Computed values

Q: What does HSE06 ΔSCF on r²SCAN+rVV10 geometries give for a surface Al atom (bonded to 4 O and 2 F; 2.7 Å below the surface's top heavy atom) of a-Al2O3 with F coverage of 7.2 nm⁻² (remark: its lab check passed, but had no case like this; one small patch, and a learned potential made the glass; the surface is metastable, as it has a lower form)?
A: The ΔE_B(Al 2p3/2) relative to the substrate line is 0.76 eV.